bixbyite In₂O₃ (Ia3̄), interstitial H adjacent to a Si atom occupying an In lattice site, charge +2, on the In site with 6 O at 2.13 to 2.23 Å, atom: O with 1 H at 0.98 Å, 3 In at 2.16 to 2.23 Å and 1 O at 2.53 Å, 1.0 Å from the defect by HSE06 ΔSCF on r2SCAN geometries (remark: such values missed their lab check) → E_B(O 1s) − E_B(O 1s, perfect crystal) 2.49 eV
inward diffusion of H at the Si-terminated tetragonal WSi2(112) surface, 1.2 H atoms/nm², from its most stable site on the surface to that up to 2.15 Å deep by RPBE on rescaled rev-vdW-DF2 geometries (remark: not checked against measurements) → overall ΔE‡ (no ZPE correction) 1.90 eV
InGaZnO₄ (indium gallium zinc oxide) (P2/m), Fe atom occupying a Ga lattice site, ordered cation arrangement, net magnetization 4 μB (q = +1), 5 μB (q = 0) by r²SCAN (remark: this method missed its lab check) → (+/0) donor level above the valence band 0.40 eV, donor ionization energy (+/0) 1.39 eV
overall reaction 2 Ni(CO)₄(g) + 3 SiH₂Cl₂(g) → Ni₂Si(s) + 2 SiHCl₃(g) + 8 CO(g) + 2 H₂(g) by optB88-vdW//rev-vdW-DF2 (remark: this method missed its lab check, putting depositions too far uphill) → E_elec(products) − E_elec(reactants) 3.87 eV, ΔG_rxn (200 °C, each gas at 1 bar) -0.87 eV, ΔG_rxn (300 °C, each gas at 1 bar) -1.76 eV, ΔG_rxn (400 °C, each gas at 1 bar) -2.65 eV
gaseous NbO, name: niobium monoxide by binary-encounter-Bethe (BEB) theory on Hartree-Fock orbitals with an ωB97M-V threshold (remark: not checked against measurements; Hartree-Fock's electronic state may differ from DFT's) → σ_max (total electron-impact ionization) 6.87 Å², incident electron energy at maximum ionization cross section 66 eV
amorphous Ga2O3, O atom (bonded to 3 Ga at 1.85 to 1.98 Å) (the higher in coupling of 2 such), defect-free, quenched sample 3 by LAK on r2SCAN geometries (remark: such values missed their lab check; a learned potential made the glass) → ¹⁷O quadrupole coupling C_Q (eQV_zz/h) 3.60 MHz
self-trapped holes (a peroxide at charge +2) in amorphous In-Ga-Zn oxide (In:Ga:Zn = 1:3:6), on atoms within a few Å of an O site at the top of the valence band, originally bonded to Zn at 1.93 Å, Zn at 2.02 Å, Zn at 2.03 Å, Zn at 2.13 Å by r²SCAN (remark: a learned potential made the glass; not checked against measurements, and a related check on crystals missed; a single hole may be bound too weakly; one site in one model; includes a lasting rearrangement of the glass; a lower form of another sort isn't counted; the holes would rather be in the valence band) → donor ionization energy (+/0) 1.79 eV, (+/0) donor level above the valence band -0.33 eV
wurtzite AlN (P6₃mc), Si atom occupying an Al lattice site, M_tot = 1 μ_B at q = 0, M_tot = 0 μ_B at q = -1 by HISS (remark: one charge is never the lowest (negative U); such barriers missed their lab check, and real ones can be far lower) → classical activation energy for electron capture at charge 0, from the CC diagram 0.22 eV, Marcus activation energy for electron capture by the defect in charge state 0 0.18 eV, Marcus-theory energy barrier to hole capture, initial charge -1 2.37 eV